Calculated properties

Crystal, Space group, Method, Result
NaNd3GeS7, P63, r2SCAN, first moment of the normalized sodium partial phonon density of states 227 cm⁻¹; first moment of the normalized neodymium partial phonon density of states 105 cm⁻¹; first moment of the normalized germanium partial phonon density of states 214 cm⁻¹; first moment of the normalized sulfur partial phonon density of states 236 cm⁻¹
CaTaO2N, "Pmc2_1, no. 26", r2SCAN, first moment of the normalized calcium partial phonon density of states 203 cm⁻¹; first moment of the normalized tantalum partial phonon density of states 174 cm⁻¹; first moment of the normalized oxygen partial phonon density of states 411 cm⁻¹; first moment of the normalized nitrogen partial phonon density of states 523 cm⁻¹
Ti2Sn, "P6_3/mmc, no. 194", r2SCAN, DOS-weighted average phonon frequency ωav 185 cm⁻¹; Debye characteristic temperature from the first moment of the phonon spectrum 355 K; largest frequency gap in the phonon band structure 0 cm⁻¹; zero-point vibrational energy (ZPVE) 34.4 meV/atom; gravimetric heat capacity at constant volume (298 K) 0.324 kJ/(kg K)
ZnSi64, "P-43m, no. 215", r2SCAN, first moment of the normalized zinc partial phonon density of states 137 cm⁻¹; first moment of the normalized silicon partial phonon density of states 331 cm⁻¹
Fe2Co3, "I4/mmm, no. 139", r2SCAN, first moment of the normalized iron partial phonon density of states 237 cm⁻¹; first moment of the normalized cobalt partial phonon density of states 225 cm⁻¹
o-Fe3B, -, r2SCAN, first moment of the normalized iron partial phonon density of states 230 cm⁻¹; first moment of the normalized boron partial phonon density of states 507 cm⁻¹
MoPt2-type VPt2, -, r2SCAN, first moment of the normalized vanadium partial phonon density of states 212 cm⁻¹; first moment of the normalized platinum partial phonon density of states 125 cm⁻¹
BaSrMgTe3, "Pnma, no. 62", r2SCAN+rVV10, first moment of the normalized barium partial phonon density of states 80 cm⁻¹; first moment of the normalized strontium partial phonon density of states 92 cm⁻¹; first moment of the normalized magnesium partial phonon density of states 229 cm⁻¹; first moment of the normalized tellurium partial phonon density of states 88 cm⁻¹
Ag(NO3)2, "P2_1/c, no. 14", r2SCAN+rVV10, first moment of the normalized silver partial phonon density of states 127 cm⁻¹; first moment of the normalized nitrogen partial phonon density of states 913 cm⁻¹; first moment of the normalized oxygen partial phonon density of states 484 cm⁻¹
SiSeS, Ima2, r2SCAN+rVV10, first moment of the normalized silicon partial phonon density of states 381 cm⁻¹; first moment of the normalized selenium partial phonon density of states 143 cm⁻¹; first moment of the normalized sulfur partial phonon density of states 253 cm⁻¹
ordered In0.875Al0.125Sb, "F-43m, no. 216", r2SCAN+rVV10, first moment of the normalized indium partial phonon density of states 115 cm⁻¹; first moment of the normalized aluminum partial phonon density of states 257 cm⁻¹; first moment of the normalized antimony partial phonon density of states 122 cm⁻¹
YAlSe3, "Pm, no. 6", r2SCAN+rVV10, first moment of the normalized yttrium partial phonon density of states 143 cm⁻¹; first moment of the normalized aluminum partial phonon density of states 312 cm⁻¹; first moment of the normalized selenium partial phonon density of states 142 cm⁻¹
MnF2, Pa-3, r2SCAN+U, first moment of the normalized manganese partial phonon density of states 192 cm⁻¹; first moment of the normalized fluorine partial phonon density of states 266 cm⁻¹
ordered W0.875Mo0.125Se2, "P-6m2, no. 187", r2SCAN+rVV10, first moment of the normalized tungsten partial phonon density of states 168 cm⁻¹; first moment of the normalized molybdenum partial phonon density of states 238 cm⁻¹; first moment of the normalized selenium partial phonon density of states 200 cm⁻¹
RbLi6(BO3)2F, "Pnma, no. 62", r2SCAN, first moment of the normalized rubidium partial phonon density of states 71 cm⁻¹; first moment of the normalized lithium partial phonon density of states 444 cm⁻¹; first moment of the normalized boron partial phonon density of states 902 cm⁻¹; first moment of the normalized oxygen partial phonon density of states 471 cm⁻¹; first moment of the normalized fluorine partial phonon density of states 216 cm⁻¹
MgCdSe2, Pmc21, r2SCAN+rVV10, first moment of the normalized magnesium partial phonon density of states 249 cm⁻¹; first moment of the normalized cadmium partial phonon density of states 100 cm⁻¹; first moment of the normalized selenium partial phonon density of states 141 cm⁻¹